Computed values

I$_6$RbSbSn in P312 / r2SCAN+rVV10 / occupied Sb 5s band centre relative to the VBM -8.28 eV / Sb 5p PDOS per atom integrated over occupied states 2.4 / I 5p PDOS per atom integrated over occupied states 5.3 / occupied I 5p band centre relative to the VBM -1.75 eV